{"compound": "a-SiO2 with an OH site density of 4.1 sites/nm²", "system": "MoO2Cl2 adsorbed on a full inhibitor layer of trimethoxy(phenyl)silane (bound by SiPh(OMe)3 + H* → SiC8H11O2* + CH4O; 2.1 per nm²), 1.45 nm² cell, gas at 10 Pa", "method": "transition-state theory on rev-vdW-DF2//r²SCAN+rVV10", "remark": "not checked against measurements; one patch of a glass that a learned potential made; the slab has a lower form; with estimated vibrations", "lg θ_eq for molecular adsorption at 400 °C, with no reactions considered": -10.9}